Simulation summary

Compound & System & Method & Remark & Result \\
\hline
α-cristobalite SiO$_{2}$(101) at a single-silanol coverage of 4.9 groups/nm² & etch step (*NH)SiF(CH3)2 + H2O(g) → *NH2 + SiF(CH3)2(OH)(g) (H2O breaking the last Si-N back bond), 1.63 nm² cell & rev-vdW-DF2//r2SCAN+rVV10 & r2SCAN+rVV10 missed its lab check on barriers & activation barrier relative to the adsorbed reactants 1.09 eV; transition-state energy relative to the separated reactants 0.56 eV; E(TS) − E(adsorbed products) 1.24 eV \\
hydrogen-terminated germanium (111) with one Ge-H bond per top-layer atom & etch step (*Ge)GeH3 + HCl(g) → *GeH + GeH3Cl(g) (HCl breaking the last Ge-Ge back bond), 1.25 nm² cell & HSE06-D3(BJ)//r2SCAN+rVV10 with a CCSD(T) cluster correction & r2SCAN+rVV10 missed its lab check on barriers & activation barrier relative to the adsorbed reactants 1.82 eV; transition-state energy relative to the separated reactants 1.68 eV; E(TS) − E(adsorbed products) 1.90 eV; effective barrier (largest energy rise from an earlier to a later state along the pathway, including desorption) 1.82 eV \\
Si(100)-(2×1):Cl with one Cl per dimer atom & etch step (*Si)2(*SiCl)SiCl → the surface without it + SiCl2(g) (SiCl2 leaving, with its neighbour's Cl; doped with P; P in place of a subsurface Si, two bonds from the site), 1.18 nm² cell & rev-vdW-DF2//r2SCAN+rVV10 & r2SCAN+rVV10 missed its lab check on barriers; a state is metallic, and so sensitive to the k-mesh; for the first to leave a perfect terrace; for very heavy doping, and the dopant's effect is uncertain by about 0.1 eV; the products lie above the transition state; the saddle covers only part of the step & ΔE‡ 3.38 eV; effective barrier (largest energy rise from an earlier to a later state along the pathway, including desorption) 4.30 eV \\
(0001) surface of β-Si$_{3}$N$_{4}$ covered with NH$_{2}$ (6.0 nm⁻²) and NH (6.0 nm⁻²) & reaction N-SiH2(NEt2)* + NH3 + NH3 → N-SiH2(NH2)* + HNEt2 + NH3 (co-reactant's ligand exchange; following N-H* + SiH2(NEt2)2 → N-SiH2(NEt2)* + HNEt2; the grafted Si is bonded to one NH of the surface), 1.50 nm² cell & HSE06-D3(BJ)//r2SCAN+rVV10 & r2SCAN+rVV10 missed its lab check on barriers & energy barrier relative to the adsorbed reactants 1.23 eV; transition-state energy relative to the separated reactants 0.53 eV; E(TS) − E(adsorbed products) 1.16 eV \\